compound; symmetry; method; remark; ΔEf [eV atom⁻¹]
Hf8TeSeS2; Imm2; PET-OMat-S (machine-learned potential); -; -0.80
Sr2WO5; C2; mBEEF; -; -2.92
monoclinic Y₂Sc₂InN₅; C2, monoclinic; DFT-PBEsol; -; -1.52
tetragonal SrCa₂Ga; P4/mmm, tetragonal; DFT-HSE06; doubtful: it includes the strain energy of another functional's geometry; -0.19